Simulation summary

crystal & case & functional & remark & core-level C 1s binding-energy shift (relative to C bonded to 3 H and C in gaseous tBuOH) [eV] \\
\hline
α-cristobalite SiO2(101) slab with single (Q3) silanols at a coverage of 4.9 nm⁻² & C atom (in C10H25HfN2O; bonded to 3 H and C; one of 5 alike) of the adsorbed product of the step O-Hf(NEtMe)3* + tBuOH → O-Hf(NEtMe)2(OtBu)* + HNEtMe (earlier: Hf(NEtMe)4 binds at O-H and loses NEtMe as HNEtMe), coverage 0.61 × 10¹⁴ cm⁻² & PBEsol ΔSCF on r2SCAN+rVV10 geometries & not checked against measurements; the product may have lower forms & -0.49 \\